rev-vdW-DF2 gives the reaction RuCp2* → Ru(Cp)* + (Cp)* on Ru(0001) precovered with 7.5 NH per nm² (1.59 nm² cell) (remark: this method missed its lab check on clean surfaces' barriers; the barrier may be too high, as the path starts above the reactants' lowest state; DFT didn't follow the whole path) an intrinsic activation energy of the surface step, from the adsorbed reactant of 1.89 eV and an energy of the activated complex relative to the reactant in the gas phase of 1.10 eV. optB88-vdW//rev-vdW-DF2 predicts that the bond scission of adsorbed CH3CH2CH2C that gives CH3CH2CHC* and H* on iridium (111) (remark: the same calculation in rev-vdW-DF2 missed its lab check) has an intrinsic activation energy of the surface step, from the adsorbed reactant of 0.81 eV.